When the gas-phase reaction TaCl3(OiPr)2 → TaCl3(OiPr) + OiPr is calculated with PBE0-D3(BJ), the length of the Ta-O bond to the dissociating ligand before dissociation is 1.834 Å, the total WMBO to the leaving ligand is 1.14, the relaxed force constant of the bond that breaks is 446 N/m, the net Bader charge on the leaving group in the reactant is -0.49 e and the ΔE_elec for dissociation into unrelaxed fragments is 505 kJ/mol.